Within DFT (r2SCAN), Ag4SnBi in F-43m is found to have a lattice parameter a of 7.981 Å. Within hybrid DFT (HSE06), Ga3AlAs4 in Fmm2 is found to have a lattice parameter a of 8.038 Å, a cell parameter along the b axis of 8.042 Å, a cell parameter along the c axis of 11.36 Å, a ρ_calc of 4.848 g/cm^3, a nearest-neighbor distance averaged over all atoms of 2.459 Å and an average nearest-neighbor distance around Ga (CN = 4) of 2.462 Å. Mg5Ta3N8 in R-3m was studied in DFT (r2SCAN), where its lattice parameter a equals 6.150 Å and its cell parameter along the c axis equals 15.17 Å. Within DFT (PBEsol), a (110) film of Co2PtNi2 (about 7 Å thick (on the ordered crystal's own axes)) is found to have a lattice parameter a of 3.645 Å, a cell parameter along the b axis of 17.29 Å, a nearest-neighbor distance averaged over all atoms of 2.387 Å and a thickness excluding van der Waals radii of 5.709 Å. Within DFT (r2SCAN), NaLi2Sb in Fm-3m is found to have a lattice parameter a of 6.807 Å. bismuth manganite in Pnma was studied in DFT (r2SCAN), where its lattice parameter a equals 5.630 Å, its cell parameter along the b axis equals 7.778 Å, its cell parameter along the c axis equals 5.422 Å, its ρ_calc equals 8.726 g/cm^3, its nearest-neighbor distance averaged over all atoms equals 2.065 Å and its minimum distance between any two atoms equals 2.002 Å. Measurements on BiMnO3 (perovskite) find a density of 8.43 g/cm³ (from unit-cell volume). Na-site Pb in Na2AgP in Cmcm (site fraction 1/16) was studied in DFT (r2SCAN), where its lattice parameter a equals 8.654 Å, its cell parameter along the b axis equals 7.178 Å, its cell parameter along the c axis equals 5.568 Å, its mean distance between the dopant and its 15 nearest neighbours equals 3.347 Å and its relative variation of the volume per atom equals 0.764 %. Within hybrid DFT (HSE06), CsVI3 in P63/mmc (remark: not the ground state) is found to have a lattice parameter a of 8.276 Å, a cell parameter along the c axis of 7.005 Å, a ρ_calc of 4.513 g/cm^3, a nearest-neighbor distance averaged over all atoms of 3.123 Å and a minimum distance between any two atoms of 2.869 Å. Measurements on it find a = 8.124, c = 6.774 Å (BaNiO3 type, 293 K, neutron powder diffraction). Y3RhIn2Al3 in P31m was studied in DFT (r2SCAN), where its lattice parameter a equals 7.161 Å and its cell parameter along the c axis equals 4.418 Å. LaCu2Ag2Si2 in P2/m was studied in DFT (r2SCAN), where its lattice parameter a equals 4.160 Å, its cell parameter along the b axis equals 4.362 Å, its cell parameter along the c axis equals 7.002 Å, its ρ_calc equals 7.366 g/cm^3, its nearest-neighbor distance averaged over all atoms equals 2.568 Å and its average nearest-neighbor distance around Ag (CN = 2) equals 2.511 Å. Co4Pd in R-3m was studied in DFT (PBEsol), where its lattice parameter a equals 2.539 Å, its cell parameter along the c axis equals 30.69 Å, its ρ_calc equals 9.950 g/cm^3, its nearest-neighbor distance averaged over all atoms equals 2.440 Å and its minimum distance between any two atoms equals 2.415 Å. Within DFT (r2SCAN), Si-site Al in Pd5Si in Cmcm (site fraction 1/6) is found to have a lattice parameter a of 2.888 Å, a cell parameter along the b axis of 15.78 Å, a cell parameter along the c axis of 7.695 Å, a mean distance between the dopant and its 8 nearest neighbours of 2.532 Å and a relative variation of the volume per atom of 0.115 %. Ge substituting for As in Al8P6AsSb in Amm2 (1 in 4) was studied in DFT (r2SCAN), where its lattice parameter a equals 7.839 Å, its cell parameter along the b axis equals 7.925 Å, its cell parameter along the c axis equals 11.24 Å, its mean distance between the dopant and its 4 nearest neighbours equals 2.427 Å and its relative variation of the volume per atom equals 0.070 %. Within DFT (PBEsol), Au3Ag3In2 in Pmmm is found to have a lattice parameter a of 4.221 Å, a cell parameter along the b axis of 4.261 Å, a cell parameter along the c axis of 7.930 Å, a ρ_calc of 13.32 g/cm^3, a nearest-neighbor distance averaged over all atoms of 2.893 Å and an average nearest-neighbor distance around Ag (CN = 12) of 2.935 Å. N-site C (site 7 of 8) in Ti5Cr3N8 in P4mm (x_C = 12.5%) was studied in DFT (PBEsol), where its lattice parameter a equals 2.941 Å, its cell parameter along the c axis equals 16.57 Å, its mean distance between the dopant and its 6 nearest neighbours equals 2.056 Å and its relative variation of the volume per atom equals -0.429 %. Within DFT (r2SCAN), Ni-site Pt in nickel monoaluminide in I41/amd (site fraction 1/18) is found to have a lattice parameter a of 3.485 Å, a cell parameter along the c axis of 7.931 Å, a mean distance between the dopant and its 12 nearest neighbours of 2.628 Å and a relative variation of the volume per atom of 1.373 %.